{"formula": "aniline adsorbed on AlN(10-10), with one F on each top Al and one H on each top N", "case": "coverage 1.08 per nm², intact", "xc": "HSE06-D3//r2SCAN+rVV10", "remark": "not checked against measurements", "adsorption energy (negative if bound) [eV]": -0.92}
{"formula": "SiH3N(CH3)2 adsorbed on Si-terminated Mo3Si(110) precovered with 8.9 Si per nm²", "case": "1.35 nm² cell", "xc": "RPBE//rev-vdW-DF2", "remark": "the same calculation in rev-vdW-DF2 missed its lab check on clean surfaces", "adsorption energy (negative if bound) [eV]": 0.22}